CsRbKScH6 [No. 216] by AM05 -> harmonic mean of the directional hole effective masses 1.259 m0
SnHfGeSiO8 [No. 3] by PBE (remark: doubtful) -> harmonic mean of the directional hole effective masses 2.145 m0